Ga5Al3Sb8 [Cm, No. 8], Se atom occupying a Sb lattice site (site 2 of 8), site fraction 1/24 by PET-MAD-S 1.6+D3(BJ) (machine-learned potential) => substitution energy -0.15 eV